DFT-r2SCAN gives the (201) surface of Yb2MgSi2 (P4/mbm) (ending in Si over Yb) an outward relaxation of surface Si atoms relative to the slab center of -0.04 angstrom.

DFT-r2SCAN predicts that the (10-14) Ba<sub>6</sub>In<sub>5</sub>N surface (R-3c) (top layer Ba, then Ba and 2 In) has an outward relaxation of surface Ba atoms relative to the slab center of -0.11 angstrom.

r2SCAN+U gives the (21-30) strontium nickelate surface (P6<sub>3</sub>mc) (top layer O, then O, Sr and O) an outward relaxation of surface O atoms relative to the slab center of -0.13 angstrom.

DFT-r2SCAN predicts that the (103) surface of Li3Sr3Ni4N4 (Immm) (ending in half a plane of Li over LiSr) has an outward relaxation of surface Li atoms relative to the slab center of 0.07 angstrom.

DFT-r2SCAN predicts that the (011) surface of Ca4FeN4 (Ibca) (ending in N over half a plane of N, Ca, Fe, Ca, Ca, 2 N, 2 Ca and N) has an outward relaxation of surface N atoms relative to the slab center of -0.38 angstrom.

r2SCAN+U predicts that the (100) barium iron tantalate surface (Fm-3m) (top layer a half layer of Ba<sub>2</sub>O<sub>2</sub>, then FeTaO<sub>4</sub>) has an outward relaxation of surface O atoms relative to the slab center of 0.02 angstrom and an outward relaxation of surface Ba atoms relative to the slab center of -0.16 angstrom.

r2SCAN+rVV10 predicts that the (011) CuInTeS surface (I2<sub>1</sub>2<sub>1</sub>2<sub>1</sub>) (top layer a half layer of S, then Cu) has an outward relaxation of surface S atoms relative to the slab center of -0.02 angstrom.

DFT-r2SCAN predicts that the (100) TmNiB<sub>4</sub> surface (Pbam) (top layer B (out of TmNiB<sub>2</sub>), then B, TmNiB (out of TmNiB<sub>2</sub>) and B) has an outward relaxation of surface B atoms relative to the slab center of -0.43 angstrom.

DFT-r2SCAN predicts that the (11-1) metavariscite-type InPO<sub>4</sub>·2H<sub>2</sub>O surface (top layer a half layer of H, then H (out of O<sub>2</sub>H), 2 O (out of O<sub>2</sub>H), a half layer of H and 3 O) has an outward relaxation of surface H atoms relative to the slab center of -0.44 angstrom.

DFT-r2SCAN predicts that the (001) surface of YRu2P2 (I4/mmm) (ending in half a plane of Y over P) has an outward relaxation of surface Y atoms relative to the slab center of -0.29 angstrom.

DFT-r2SCAN gives the (001) surface of CuIn3P2S2 (P-4m2) (ending in half a plane of Cu over S) an outward relaxation of surface Cu atoms relative to the slab center of -1.02 angstrom.

r2SCAN+rVV10 gives the (100) surface of Cs2TlBr5 (Pnma) (ending in half a plane of Cs over Cs, 3 Br, 3 Br, half a plane of Cs and Tl) an outward relaxation of surface Cs atoms relative to the slab center of -0.29 angstrom.

r2SCAN+rVV10 predicts that the (111) GeAsTe<sub>2</sub> surface (Pmmm) (top layer a half layer of GeTe, then AsTe) has an outward relaxation of surface Ge atoms relative to the slab center of 0.15 angstrom and an outward relaxation of surface Te atoms relative to the slab center of 0.09 angstrom.

DFT-r2SCAN predicts that the (010) Fe<sub>7</sub>Co surface (C2/m) (top layer Fe<sub>7</sub>Co, then Fe<sub>7</sub>Co) has an outward relaxation of surface Fe atoms relative to the slab center of -0.01 angstrom and an outward relaxation of surface Co atoms relative to the slab center of -0.12 angstrom.

DFT-r2SCAN predicts that the (100) surface of tetragonal BaTiO3 (P4mm) (ending in half a plane of TiO2 over BaO) has an outward relaxation of surface Ti atoms relative to the slab center of -0.03 angstrom.

DFT-r2SCAN predicts that the (101) Sn<sub>3</sub>GeO<sub>5</sub> surface (P2<sub>1</sub>) (top layer Sn, then Sn and 2 O) has an outward relaxation of surface Sn atoms relative to the slab center of -0.02 angstrom.

DFT-r2SCAN predicts that the (100) surface of Y3Ag2Zn9 (Immm) (ending in Y3Ag2Zn9 over Y3Ag2Zn9) has an outward relaxation of surface Ag atoms relative to the slab center of -0.16 angstrom.

DFT-r2SCAN predicts that the (010) CuInSeS surface (Cc) (top layer CuS, then In) has an outward relaxation of surface S atoms relative to the slab center of -0.07 angstrom and an outward relaxation of surface Cu atoms relative to the slab center of -0.69 angstrom.

r2SCAN+rVV10 gives the (011) C<sub>24</sub>H<sub>28</sub>B<sub>2</sub>CaN<sub>16</sub>O<sub>2</sub> surface (P-1) (top layer H (out of C<sub>2</sub>H<sub>2</sub>N), then CHN (out of C<sub>3</sub>H<sub>3</sub>N), a half layer of C<sub>2</sub>N<sub>2</sub>, C<sub>2</sub>H<sub>2</sub> (out of C<sub>3</sub>H<sub>3</sub>N), H, H, C<sub>2</sub>H<sub>2</sub>, C<sub>2</sub>HN (out of C<sub>2</sub>H<sub>2</sub>N) and N) an outward relaxation of surface H atoms relative to the slab center of 0.08 angstrom.

DFT-r2SCAN gives the (010) magnesium perchlorate surface (P2<sub>1</sub>/c) (top layer O, then Cl and O) an outward relaxation of surface O atoms relative to the slab center of 0.28 angstrom.

DFT-r2SCAN gives the (010) surface of Tb2Si2O7 (P-1) (ending in O (out of 3 O) over O, 2 O (out of 3 O) and Si) an outward relaxation of surface O atoms relative to the slab center of -0.72 angstrom.

r2SCAN+U gives the (001) surface of BaCoTeO6 (C2) (ending in half a plane of Ba over 3 O) an outward relaxation of surface Ba atoms relative to the slab center of -0.44 angstrom.

DFT-r2SCAN gives the (100) Mo<sub>2</sub>IrB<sub>2</sub> surface (Pnnm) (top layer Mo, then IrB<sub>2</sub>) an outward relaxation of surface Mo atoms relative to the slab center of -0.13 angstrom.

DFT-r2SCAN predicts that the (110) SrLa<sub>2</sub>O<sub>4</sub> surface (Fd-3m) (top layer a half layer of La, then O) has an outward relaxation of surface La atoms relative to the slab center of -0.02 angstrom.